r²SCAN+rVV10 gives K5NaBr6 (C2/m) a calculated energy gap of 5.0 eV.
DFT-r2SCAN gives Ir5 Mg1 Sc4 (P4/mmm, No. 123) an occupation n_3d per Sc atom of 1.9, a normalized first moment of the occupied Sc 3d projected density of states about E$_F$ of -2.69 eV, an occupation n_5d per Ir atom of 8.2 and a normalized first moment of the occupied Ir 5d projected density of states about E$_F$ of -2.70 eV.
DFT-r2SCAN gives Ir1 Rh2 Zn3 Zr3 (P$\bar{6}$2m, No. 189) a N(E$_F$) including spin-orbit coupling of 0.68 per eV per atom and a cohesive energy with SOC of 4.89 eV atom⁻¹.
DFT-r2SCAN gives Cr1 P1 Sc1 (P$\bar{6}$2m, No. 189) a Sc 3d partial density of states at the Fermi level per eV per Sc atom of 0.60, a Cr 3d partial density of states at the Fermi level per eV per Cr atom of 0.67 and a P 3p partial density of states at the Fermi level per eV per P atom of 0.045.
r²SCAN+U predicts that Br12 Cs3 Pu4 (Im$\bar{3}$, No. 204) has a net spin moment of 1.2 Bohr magnetons per atom.
r²SCAN+U gives Mn2FeO5 (Cmcm) an elastic stiffness C11 of 243 GPa, an elastic stiffness C12 of 137 GPa, an elastic stiffness C13 of 108 GPa, an elastic stiffness C22 of 239 GPa, an elastic stiffness C23 of 101 GPa and an elastic stiffness C33 of 335 GPa.
r²SCAN+U gives Co3 O16 P4 Sn1 (Pm, No. 6) a valence-band separation E$_{v1}$ − E$_{v2}$ within the VBM spin channel of 0.33 eV.
DFT-r2SCAN predicts that Co1 La2 Ni3 Si4 (P$\bar{4}$m2, No. 115) has a principal EFG component V$_{zz}$ at the La site of -2.22 ×10²¹ V/m², an EFG asymmetry (La) of 0.43, a magnitude of the La quadrupole coupling constant of 11.1 MHz, a highest nuclear quadrupole resonance frequency of lanthanum of 2.33 MHz, a principal EFG component V$_{zz}$ at the Co site of -3.71 ×10²¹ V/m² and an EFG asymmetry (Co) of 0.00.